First-principles data

Compound; Symmetry; Method; Remark; Direct absorption onset at α = 1 μm⁻¹ [eV]; Computed absorption edge offset above Eg [eV]; Direct absorption onset at α = 10 μm⁻¹ [eV]; α_dir(589 nm) [per μm]; Ideal solar cell efficiency for a 0.5 μm thick absorber with direct absorption only [%]
F15 Ti1 Zr3; No. 15; r²SCAN+U shifted to the HSE06 gap; -; 3.56; 0.45; 7.74; 0.00; 1.0
Cd1 K2 O10 Se2; No. 2; r²SCAN shifted to the HSE06 gap; -; 4.11; 0.11; 6.88; 0.00; 0.0
Br1 H1 O1 Ra1; No. 62; r²SCAN shifted to the HSE06 gap; -; 5.35; 0.07; 6.40; 0.00; 0.0
Gd1 Ge1 K1 S4; No. 4; r²SCAN+rVV10 shifted to the HSE06 gap; -; 3.63; 0.21; 4.00; 0.00; 0.8
Nd1 O6 Sb1 Sr2; No. 14; r²SCAN shifted to the HSE06 gap; 4f levels left out; 6.02; 0.47; 6.34; 0.00; 0.0
YbTaO4; C2/c; r²SCAN shifted to the HSE06 gap; -; 4.70; 0.07; 4.78; 0.00; 0.0
HP-KB3O5; C2/c; r²SCAN shifted to the HSE06 gap; -; 8.42; 0.76; 9.12; 0.00; 0.0
B2 Cr1 Ga1 O6; No. 148; r²SCAN+U shifted to the HSE06 gap; -; 5.15; 0.10; 5.56; 0.00; 0.0
LiPTeO5; P-1; r²SCAN shifted to the HSE06 gap; -; 5.29; 0.13; 5.67; 0.00; 0.0
F3 V1; No. 15; r²SCAN+U shifted to the HSE06 gap; -; 3.02; 0.13; 3.14; 0.00; 4.4
F6 K1 Ru1; No. 166; r²SCAN shifted to the HSE06 gap; -; 3.91; 0.00; 3.93; 0.00; 0.1
C18H10Cl2N2O; No. 2; r²SCAN+rVV10 shifted to the HSE06 gap; -; 3.93; 0.04; 4.14; 0.00; 0.1
Cl2 I1 Mn1 Rb1; No. 11; r²SCAN+U+rVV10 shifted to the HSE06 gap; -; 5.18; 0.04; 5.38; 0.00; 0.0
Li2 Mg2 O11 Si4; No. 2; r²SCAN shifted to the HSE06 gap; -; 7.38; 0.42; 8.38; 0.00; 0.0
Cs1 Mn1 Se3 Y1; No. 63; r²SCAN+rVV10 shifted to the HSE06 gap; -; 3.17; 0.18; 3.27; 0.00; 3.1
SrCdMn2Cl8; P2/m; r²SCAN+U+rVV10 shifted to the HSE06 gap; -; 4.98; 0.53; 5.23; 0.00; 0.0